Pb<sub>7</sub>S<sub>6</sub>Te [No. 166] by DFT (LDA) → elastic modulus C<sub>13</sub> 47.68 GPa, elastic modulus C<sub>33</sub> 90.08 GPa, elastic modulus C<sub>44</sub> 55.69 GPa, Poisson's ratio (Voigt–Reuss–Hill average) 0.257
MoRu<sub>2</sub>Si [No. 123] by DFT-PBEsol → elastic modulus C<sub>13</sub> 232.1 GPa, elastic modulus C<sub>33</sub> 421.1 GPa, elastic modulus C<sub>44</sub> 163.4 GPa, Poisson's ratio (Voigt–Reuss–Hill average) 0.287, longitudinal sound speed in the polycrystalline material 6.961 km s⁻¹, transverse elastic wave velocity in the polycrystal 3.804 km s⁻¹
ordered Si<sub>3.5</sub>Ge<sub>1.5</sub>C<sub>2</sub> [No. 146] by GFN1-xTB (tight binding) → elastic modulus C<sub>13</sub> 61.97 GPa, elastic modulus C<sub>33</sub> 269.5 GPa, elastic modulus C<sub>44</sub> 66.50 GPa, Poisson's ratio (Voigt–Reuss–Hill average) 0.254, Vickers hardness predicted by an empirical model 11.50 GPa
Ti<sub>2</sub>FeCoSb<sub>2</sub> [No. 160] by DFT-PBEsol → elastic modulus C<sub>13</sub> 116.2 GPa, elastic modulus C<sub>33</sub> 214.5 GPa, elastic modulus C<sub>44</sub> 72.04 GPa, maximum local spin moment 0.751 Bohr magnetons, Poisson's ratio (Voigt–Reuss–Hill average) 0.322, longitudinal sound speed in the polycrystalline material 5.510 km s⁻¹
CdAt<sub>2</sub> [No. 166] by rVV10 → elastic modulus C<sub>13</sub> 11.86 GPa, elastic modulus C<sub>33</sub> 27.46 GPa, elastic modulus C<sub>44</sub> 6.08 GPa, Poisson's ratio (Voigt–Reuss–Hill average) 0.315
MnAuZn6 [P4/mmm] by DFT-HSE06 → elastic modulus C<sub>13</sub> 79.91 GPa, elastic modulus C<sub>33</sub> 105.7 GPa, elastic modulus C<sub>44</sub> 56.28 GPa, maximum local spin moment 4.194 Bohr magnetons, Poisson's ratio (Voigt–Reuss–Hill average) 0.336
Ti<sub>2</sub>Au [No. 139] by DFT-PBEsol → elastic modulus C<sub>13</sub> 141.0 GPa, elastic modulus C<sub>33</sub> 176.7 GPa, elastic modulus C<sub>44</sub> 98.51 GPa, Poisson's ratio (Voigt–Reuss–Hill average) 0.337, longitudinal sound speed in the polycrystalline material 4.774 km s⁻¹, transverse elastic wave velocity in the polycrystal 2.365 km s⁻¹
Ba<sub>2</sub>SrGa [No. 123] by DFT-PBEsol → elastic modulus C<sub>13</sub> 9.51 GPa, elastic modulus C<sub>33</sub> 20.72 GPa, elastic modulus C<sub>44</sub> 11.65 GPa, Poisson's ratio (Voigt–Reuss–Hill average) 0.213, longitudinal sound speed in the polycrystalline material 2.717 km s⁻¹, transverse elastic wave velocity in the polycrystal 1.641 km s⁻¹
Y<sub>3</sub>Fe<sub>2</sub>B<sub>2</sub>N<sub>3</sub> [No. 139] by DFT-PBEsol → elastic modulus C<sub>13</sub> 97.85 GPa, elastic modulus C<sub>33</sub> 409.9 GPa, elastic modulus C<sub>44</sub> 114.0 GPa, maximum local spin moment 1.381 Bohr magnetons, Poisson's ratio (Voigt–Reuss–Hill average) 0.255, longitudinal sound speed in the polycrystalline material 7.528 km s⁻¹
Co<sub>5</sub>Ga<sub>4</sub>Ge [No. 123] by DFT-PBEsol → elastic modulus C<sub>13</sub> 169.5 GPa, elastic modulus C<sub>33</sub> 243.2 GPa, elastic modulus C<sub>44</sub> 83.87 GPa, maximum local spin moment 0.572 Bohr magnetons, Poisson's ratio (Voigt–Reuss–Hill average) 0.354, longitudinal sound speed in the polycrystalline material 5.472 km s⁻¹
In<sub>2</sub>Al<sub>5</sub>P<sub>2</sub>As<sub>5</sub> [No. 160] by DFT-PBEsol → elastic modulus C<sub>13</sub> 38.28 GPa, elastic modulus C<sub>33</sub> 136.6 GPa, elastic modulus C<sub>44</sub> 31.60 GPa, Poisson's ratio (Voigt–Reuss–Hill average) 0.279, Vickers hardness predicted by an empirical model 5.508 GPa
Rh4Ni3Ge [I4/mmm] by DFT-PBEsol → elastic modulus C<sub>13</sub> 227.3 GPa, elastic modulus C<sub>33</sub> 288.9 GPa, elastic modulus C<sub>44</sub> 150.1 GPa, maximum local spin moment 0.433 Bohr magnetons, Poisson's ratio (Voigt–Reuss–Hill average) 0.338, longitudinal sound speed in the polycrystalline material 5.729 km s⁻¹
TiNiAl<sub>2</sub> [No. 156] by DFT-PBEsol → elastic modulus C<sub>13</sub> 75.83 GPa, elastic modulus C<sub>33</sub> 246.2 GPa, elastic modulus C<sub>44</sub> 51.11 GPa, Poisson's ratio (Voigt–Reuss–Hill average) 0.306, longitudinal sound speed in the polycrystalline material 6.395 km s⁻¹, transverse elastic wave velocity in the polycrystal 3.379 km s⁻¹
TiTaWAl [P4mm] by DFT-PBEsol → elastic modulus C<sub>13</sub> 126.2 GPa, elastic modulus C<sub>33</sub> 247.9 GPa, elastic modulus C<sub>44</sub> 90.15 GPa, Poisson's ratio (Voigt–Reuss–Hill average) 0.303, longitudinal sound speed in the polycrystalline material 5.010 km s⁻¹, transverse elastic wave velocity in the polycrystal 2.664 km s⁻¹
CaMnFeSi<sub>2</sub> [No. 119] by DFT-PBEsol → elastic modulus C<sub>13</sub> 86.86 GPa, elastic modulus C<sub>33</sub> 178.1 GPa, elastic modulus C<sub>44</sub> 78.16 GPa, maximum local spin moment 1.953 Bohr magnetons, Poisson's ratio (Voigt–Reuss–Hill average) 0.272
Sc<sub>4</sub>Ru<sub>3</sub>Fe [No. 139] by DFT-PBEsol → elastic modulus C<sub>13</sub> 93.49 GPa, elastic modulus C<sub>33</sub> 225.0 GPa, elastic modulus C<sub>44</sub> 47.39 GPa, maximum local spin moment 1.535 Bohr magnetons, Poisson's ratio (Voigt–Reuss–Hill average) 0.329, longitudinal sound speed in the polycrystalline material 5.359 km s⁻¹
MgScZr<sub>2</sub> [No. 99] by DFT-PBEsol → elastic modulus C<sub>13</sub> 56.48 GPa, elastic modulus C<sub>33</sub> 84.98 GPa, elastic modulus C<sub>44</sub> 49.88 GPa, Poisson's ratio (Voigt–Reuss–Hill average) 0.304, longitudinal sound speed in the polycrystalline material 4.814 km s⁻¹, transverse elastic wave velocity in the polycrystal 2.554 km s⁻¹
IrPdCo2Si2 [P4mm] by DFT-r2SCAN → elastic modulus C<sub>13</sub> 185.7 GPa, elastic modulus C<sub>33</sub> 327.1 GPa, elastic modulus C<sub>44</sub> 65.73 GPa, maximum local spin moment 1.127 Bohr magnetons, Poisson's ratio (Voigt–Reuss–Hill average) 0.357, longitudinal sound speed in the polycrystalline material 5.465 km s⁻¹
Cd<sub>5</sub>Zn<sub>2</sub>Se<sub>7</sub> [No. 160] by DFT-PBEsol → elastic modulus C<sub>13</sub> 38.39 GPa, elastic modulus C<sub>33</sub> 93.88 GPa, elastic modulus C<sub>44</sub> 15.28 GPa, Poisson's ratio (Voigt–Reuss–Hill average) 0.354
Mn2Fe2Co3 [I4/mmm] by DFT-PBEsol → elastic modulus C<sub>13</sub> 201.4 GPa, elastic modulus C<sub>33</sub> 287.8 GPa, elastic modulus C<sub>44</sub> 155.2 GPa, maximum local spin moment 2.499 Bohr magnetons, Poisson's ratio (Voigt–Reuss–Hill average) 0.317, longitudinal sound speed in the polycrystalline material 6.322 km s⁻¹
SrGaAlSe4 [P4/nbm] by DFT-PBEsol → elastic modulus C<sub>13</sub> 17.80 GPa, elastic modulus C<sub>33</sub> 93.94 GPa, elastic modulus C<sub>44</sub> 19.66 GPa, Poisson's ratio (Voigt–Reuss–Hill average) 0.248, longitudinal sound speed in the polycrystalline material 3.674 km s⁻¹, transverse elastic wave velocity in the polycrystal 2.125 km s⁻¹
Cs<sub>5</sub>AuAs<sub>2</sub> [No. 166] by DFT-PBEsol → elastic modulus C<sub>13</sub> 5.70 GPa, elastic modulus C<sub>33</sub> 40.71 GPa, elastic modulus C<sub>44</sub> 3.88 GPa, Poisson's ratio (Voigt–Reuss–Hill average) 0.326, longitudinal sound speed in the polycrystalline material 2.175 km s⁻¹, transverse elastic wave velocity in the polycrystal 1.106 km s⁻¹
SbAt<sub>3</sub> [No. 148] by optB88-vdW → elastic modulus C<sub>13</sub> 7.00 GPa, elastic modulus C<sub>33</sub> 17.97 GPa, elastic modulus C<sub>44</sub> 5.63 GPa, Poisson's ratio (Voigt–Reuss–Hill average) 0.276
AuRhO<sub>2</sub> [No. 194] by DFT-PBEsol → elastic modulus C<sub>13</sub> 165.3 GPa, elastic modulus C<sub>33</sub> 377.1 GPa, elastic modulus C<sub>44</sub> 32.57 GPa, Poisson's ratio (Voigt–Reuss–Hill average) 0.381, longitudinal sound speed in the polycrystalline material 4.844 km s⁻¹, transverse elastic wave velocity in the polycrystal 2.127 km s⁻¹